Simulation summary

compound  symmetry  case  theory  remark  result
SiC  #186  Cr on Si's site at the Si core of the Frank partial of vacancy type, polytype 4H, Burgers vector b = 1/4[0001], line sense ⟨11-20⟩, fault lying in (0001), best core structure located, defects 12.3 Å apart along the core  HSE06 on r2SCAN geometries  the same calculation in r2SCAN missed its lab check in Si  binding energy to the dislocation (positive if they attract, Fermi level 0.59 eV above the valence band) 1.19 eV; binding energy to the dislocation (positive if they attract, Fermi level 2.27 eV above the valence band) 2.04 eV
Si  #227  interstitial Co at the 90° Shockley partial, Burgers vector 1/6⟨112⟩, line along ⟨110⟩, glide plane (111), core structure: glide set, with the single-period reconstruction, one defect per 15.4 Å of line  r²SCAN  this method missed its lab check; the clean core has a lower form, which was corrected for  binding energy to the dislocation (positive if they attract, Fermi level at mid-gap, charge 0 at the core and +1 in the bulk) 0.79 eV; binding energy to the dislocation (positive if they attract, charge +1) 0.19 eV; binding energy to the dislocation (positive if they attract, charge 0) 0.96 eV
GaAs  #216  Ti on Ga's site at the Ga core of the Lomer edge dislocation, Burgers vector 1/2⟨110⟩, line along ⟨110⟩, glide plane (001), core structure: 5/7 ring, one defect per 16.0 Å of line  dielectric-dependent r2SCAN hybrid on r2SCAN geometries  the same calculation in r2SCAN missed its lab check in Si; may be much too strong, as the cell's other dislocations add to the shear; the crystal between the cell's cores is strongly sheared  binding energy to the dislocation (positive if they attract, charge 0) 0.53 eV
Ge  #227  interstitial Ti at the Lomer edge dislocation, Burgers vector 1/2⟨110⟩, line along ⟨110⟩, glide plane (001), core structure: 5/7 ring, one defect per 16.1 Å of line  r²SCAN  this method missed its lab check in Si; may be much too strong, as the cell's other dislocations add to the shear; the clean dislocation would itself be charged; the crystal between the cell's cores is strongly sheared  binding energy to the dislocation (positive if they attract, Fermi level 12% of the way up the gap, charge +1 at the core and +2 in the bulk) 0.73 eV